Computed values

Formula	Space group	Case	Theory	Remark	Result
TiMoSe2Te2	Pm	at a pressure of 0.5 GPa	PBE	-	electronic density of states near the Fermi level (within about 0.4 eV) 0.633 states/eV per atom
nickel	Fm-3m	-	PW91	doubtful: the average over energy may be far from the value at the Fermi level itself, and can even change the other way	electronic density of states near the Fermi level (within about 0.4 eV) 2.160 states/eV per atom
Nb3WO8	P2/m	uniaxially strained by -1% along [010]	PBEsol	-	electronic density of states near the Fermi level (within about 0.4 eV) 0.422 states/eV per atom; longitudinal stress in uniaxial tension (+) or compression (−) -3.038 GPa
LiAuSb	P-43m	-	PBEsol	-	electronic density of states near the Fermi level (within about 0.4 eV) 0.430 states/eV per atom; relative energy E_rel (reference: F-43m ordering) 91.57 meV atom⁻¹
NbMoN2	P-6	-1.5% [11-20] uniaxial strain, lateral dimensions fixed	PBEsol	-	electronic density of states near the Fermi level (within about 0.4 eV) 0.516 states/eV per atom; energy relative to the unstrained structure 3.724 meV atom⁻¹; longitudinal stress in uniaxial tension (+) or compression (−) -6.824 GPa
Co3Ni3Sn4S4	Cm	-0.8% biaxial strain in the (001) plane	r2SCAN	-	electronic density of states near the Fermi level (within about 0.4 eV) 0.565 states/eV per atom
HfPdTi	Pnma	at a pressure of 10 GPa	PBE	-	electronic density of states near the Fermi level (within about 0.4 eV) 1.096 states/eV per atom
ordered Zr0.5Ti0.5Nb2N3	C2	-	WC	-	electronic density of states near the Fermi level (within about 0.4 eV) 0.382 states/eV per atom
ordered Hf0.5Ti0.5TaSi4	Pm	-	PBEsol	-	electronic density of states near the Fermi level (within about 0.4 eV) 0.414 states/eV per atom
ordered ZrSnS0.5Se3.5	Cm	biaxial ε∥ = -4.5%, (100) plane	LDA	-	electronic density of states near the Fermi level (within about 0.4 eV) 0.228 states/eV per atom
TaWMo2Si8	Cmm2	at a pressure of 6 GPa	LDA	-	electronic density of states near the Fermi level (within about 0.4 eV) 0.233 states/eV per atom
Ru2IrNiSi8	R3m	at 15 GPa	vdW-DF-cx	-	electronic density of states near the Fermi level (within about 0.4 eV) 0.340 states/eV per atom
Si6C5Ge	Cm	-	PBEsol	-	electronic density of states near the Fermi level (within about 0.4 eV) 0.085 states/eV per atom
Mo3ReS8	Pmm2	+3% [100] uniaxial strain, lateral dimensions fixed	PBE+D3(BJ)	doubtful	electronic density of states near the Fermi level (within about 0.4 eV) 0.273 states/eV per atom
MnPt2Co9	P-3m1	-	PBEsol	-	electronic density of states near the Fermi level (within about 0.4 eV) 1.353 states/eV per atom; near-EF spin polarization -33.79 %; largest atomic spin magnetic moment 2.660 μB
ordered Si0.5Ge2.5C	P3m1	-	r2SCAN	-	electronic density of states near the Fermi level (within about 0.4 eV) 0.280 states/eV per atom